Calculated properties

ZnRh₂Se₄ (space group Fd3̄m, No. 227), Zn vacancy by r2SCAN with HSE06 band edges (remark: further charges may be stable) -> transition level ε(-/2-) measured from the VBM 0.82 eV, transition level ε(-/2-) measured down from the CBM 0.51 eV
TbMgSn (space group I4/mmm, No. 139), (110) face, Mg-terminated, with TbSn beneath by DFT-r2SCAN -> E_vac − EF 3.61 eV
C₆H₆Cl₂FeN₂S₂ (space group C2/c, No. 15), (201) face, H-terminated, with H, C, C (out of CCl), Cl (out of CCl), H, S, N and FeC₂ beneath, from the bulk band edges by DFT-HSE06 -> ionization energy 4.95 eV
Ba2HoInSe5 (space group Cmc21), (100) surface, ending in half a plane of Ba2HoInSe5 over Ba2HoInSe5 by r2SCAN+rVV10 -> outward displacement of the outermost Ba atoms relative to the slab centre -0.12 angstrom, outward displacement of the outermost Ho atoms relative to the slab centre -0.56 angstrom, outward displacement of the outermost In atoms relative to the slab centre -0.28 angstrom
CdPtGeO5 (space group C2/c), interstitial H, in equilibrium with the phases into which the crystal would decompose by r2SCAN with HSE06 band edges -> energy of defect formation with the Fermi level at the gap centre 1.11 eV
GaAsO₄ (space group C222₁, No. 20), (001) face, terminated by half a plane of Ga, with O beneath by DFT-r2SCAN -> energy of occupied surface states above the valence band maximum 0.63 eV, isotropic part of the surface stress tensor (positive for tension) -1.2 N/m
C₁₆H₁₂N₂O₈ (space group P1̄, No. 2) by r2SCAN+rVV10 -> first-neighbor distance r(C–H) 1.08 angstrom, first-neighbor distance r(C–O) 1.21 angstrom, first-neighbor distance r(O–N) 1.23 angstrom, shortest C–C distance 1.38 angstrom
MnRhAs (space group P6̄2m, No. 189), (0001) face, Mn₃As-terminated, with Rh₃As₂ beneath by DFT-r2SCAN -> E_vac − EF 3.86 eV
Al₂SiTe (space group I4̄2d, No. 122), substitutional Ce on the Al site by r2SCAN+rVV10 with HSE06 band edges -> E_ZPL (electron capture, initial charge +1) 1.02 eV, reorganisation energy λ for electron capture by a centre of charge +1 0.32 eV, mean phonon energy of the q → q − 1 electron-capture transition with q = +1 22 meV, Huang–Rhys factor (lower bound) for electron capture in the +1 charge state 14.6, classical barrier for nonradiative electron capture in the +1 charge state 0.40 eV, emission peak energy for radiative electron capture in charge state +1 0.71 eV
Si₂BAs (space group I4̄2d, No. 122), (112) face, Si-terminated, with Si and BAs beneath, from the bulk band edges by DFT-r2SCAN -> EA 4.91 eV
Mo₀.₁₁₁W₀.₈₈₉Se₂ (space group P6₃/mmc, No. 194), random-alloy phase by r2SCAN+rVV10 -> mean atomic volume 20.7 Å³ per atom
LiTbSe₂ (space group R3̄m, No. 166), substitutional Br on the Se site, in the growth environment that most promotes this defect by r2SCAN with HSE06 band edges (remark: further charges may be stable) -> formation energy at the VBM for charge state +1 -1.66 eV, formation energy at the VBM for charge state 0 0.63 eV
Ti₃TaAl₂ (space group P3̄m1, No. 164), (0001) face, Ti-terminated, with Al beneath by DFT-r2SCAN -> E_vac − EF 3.09 eV
SrCaSn (space group Pnma), self-trapped electron by DFT-r2SCAN (remark: no self-trapped carrier was found) -> trapping energy 0.00 eV
ZnGa₂SiAs₄ (space group I4̄2m, No. 121) by DFT-r2SCAN -> mean atomic volume 22.1 Å³ per atom
La₃Si₆N₁₁ (space group P4bm, No. 100), (100) face, N-terminated, with Si beneath, from the bulk band edges by DFT-r2SCAN -> EA 1.39 eV
ZnSnAsP (space group I2₁2₁2₁, No. 24), substitutional O on the P site by r2SCAN with HSE06 band edges -> transition level ε(+/-) measured from the VBM 0.66 eV, transition level ε(+/-) measured down from the CBM 0.47 eV
Sr₄CaO₅ (space group I4/m, No. 87), (001) face, Sr₄CaO₅-terminated, with Sr₄CaO₅ beneath, from the bulk band edges by DFT-HSE06 -> ionization energy 4.63 eV
HgCdTe2 (space group P3m1), interstitial H by DD-RSH-CAM -> transition level ε(+/0) measured from the VBM 0.87 eV, transition level ε(+/0) measured down from the CBM 0.00 eV
KBH₄ (space group P4₂/nmc, No. 137), substitutional Ge on the B site by r2SCAN with HSE06 band edges -> zero-phonon line energy E_ZPL for capture of a hole by the defect with charge 0 5.12 eV, lattice reorganization energy λ (h⁺ capture, initial q = 0) 2.56 eV, luminescence band maximum for radiative capture of a hole by the defect with charge 0 2.57 eV, full width at half maximum of the emission band at room temperature for hole capture at charge 0 1.21 eV
HfTiO4 (space group I41/a), O vacancy, in the growth that favours it most by r2SCAN with HSE06 band edges (remark: further charges may be stable) -> energy of defect formation with the Fermi level at the gap centre -0.72 eV
La₃Cu₃Bi₄ (space group I4̄3d, No. 220), La vacancy, in the growth environment that most promotes this defect by r2SCAN+rVV10 with HSE06 band edges -> formation energy at the VBM for charge state 0 2.54 eV, formation energy at the VBM for charge state -1 2.60 eV, formation energy at the VBM for charge state -2 2.77 eV, formation energy at the VBM for charge state -3 3.00 eV
BaSn₂O₃ (space group C2/c, No. 15), O vacancy, Wyckoff site 4e at 0, 0.63, 0.25, growth conditions giving the lowest defect formation energy by r2SCAN with HSE06 band edges (remark: further charges may be stable) -> formation energy at the VBM for charge state +2 -0.03 eV, formation energy at the VBM for charge state +1 0.15 eV, formation energy at the VBM for charge state 0 0.72 eV
H-type La2Si2O7 (space group P-1), O vacancy, site 2i at 0.06 0.98 0.15 by DFT-HSE06 (remark: further charges may be stable) -> E_ZPL (electron capture, initial charge +1) 3.47 eV, reorganisation energy λ for electron capture by a centre of charge +1 1.42 eV, mean phonon energy of the q → q − 1 electron-capture transition with q = +1 70 meV, Huang–Rhys factor (lower bound) for electron capture in the +1 charge state 20.4, classical barrier for nonradiative electron capture in the +1 charge state 0.74 eV, emission peak energy for radiative electron capture in charge state +1 2.05 eV
AgInTeS (space group Cc, No. 9), substitutional F on the S site, in the growth environment that most promotes this defect by r2SCAN+rVV10 with HSE06 band edges -> formation energy at the VBM for charge state +1 0.58 eV, formation energy at the VBM for charge state -1 2.44 eV
Hf₂GaC (space group P6₃/mmc, No. 194), (0001) face, Ga-terminated, with Hf beneath by DFT-r2SCAN -> E_vac − EF 4.45 eV
In₃AlO₆ (space group R3̄, No. 148), Al vacancy, 3a site, fractional coordinates 0, 0, 0, growth limit where the defect forms most readily by r2SCAN with HSE06 band edges (remark: further charges may be stable) -> energy of defect formation with the Fermi level at the gap centre 6.46 eV
PdSeO₄ (space group C2/c, No. 15), (111̄) face, SeO₂-terminated, with O beneath, from the bulk band edges by DFT-r2SCAN -> EA 5.48 eV
β-SnB₄O₇ by DFT-r2SCAN -> mean atomic volume 8.5 Å³ per atom
MgCr₆P₄ (space group P6̄m2, No. 187), (112̄0) face, P-terminated, with 2 Cr beneath by DFT-r2SCAN -> outward displacement of the outermost P atoms relative to the slab centre 0.03 angstrom
RhGeTe3 (space group R-3), Te vacancy by r2SCAN+rVV10 with HSE06 band edges -> transition level ε(0/-) measured from the VBM 0.55 eV, transition level ε(0/-) measured down from the CBM 0.05 eV
(Bi₀.₈₆₆₅Ga₀.₁₃₃₅)₂Te₃ (space group R3̄m, No. 166), random-alloy phase by r2SCAN+rVV10 -> mean atomic volume 34.7 Å³ per atom